As–S glass (41 at.% As and 59 at.% S); r2SCAN (remark: a learned potential made the glass); static dielectric constant: 9.357
Si-Zr-O-N glass (cation ratio Si:Zr = 83:17, N/(N+O) = 0.75); r2SCAN (remark: a learned potential made the glass); static dielectric constant: 10.353